DFT results

| Crystal | Space group | System | Theory | Remark | Result |
|---|---|---|---|---|---|
| AlLa₂Te | Cmcm | in the La₂InTe lattice | DFT-HSE06 | - | lowest optical phonon at the zone centre (negative if imaginary) 43.30 cm⁻¹ |
| Al₅As₅InP | Pmm2 | 8 GPa | DFT-r2SCAN | - | lowest optical phonon at the zone centre (negative if imaginary) 49.87 cm⁻¹; mean lattice thermal conductivity at 300 K 26.60 W/(m K); mean lattice thermal conductivity at 300 K with a single isotope of each element 26.62 W/(m K) |
| MnIr2Ga | Fm-3m | - | HSE12 | - | lowest optical phonon at the zone centre (negative if imaginary) 156.6 cm⁻¹ |
| Cd₅SSe₂Te₂ | R3m | - | DFT-PBEsol | - | lowest optical phonon at the zone centre (negative if imaginary) 35.88 cm⁻¹ |
| B₂C₈HgN₈ | P-3m1 | +3% (0001) biaxial strain, out-of-plane dimension fixed | HSE06+D3 | - | lowest optical phonon at the zone centre (negative if imaginary) 50.36 cm⁻¹ |
| pyrite N₂Pt | - | +2.4% (001) biaxial strain, out-of-plane dimension fixed | DFT-PBEsol | - | lowest optical phonon at the zone centre (negative if imaginary) 167.3 cm⁻¹ |
| BaMgCuAs2 | I-4m2 | - | DFT-HSE06 | doubtful: it relaxed to a cell whose proportions differ from the given one's by over 8% | lowest optical phonon at the zone centre (negative if imaginary) 63.55 cm⁻¹ |
| Hf2IrSi2 | Immm | - | DFT-HSE06 | - | lowest optical phonon at the zone centre (negative if imaginary) 117.0 cm⁻¹ |
| Ti6As | P-31m | - | DFT-PBEsol | - | lowest optical phonon at the zone centre (negative if imaginary) -40.96 cm⁻¹ |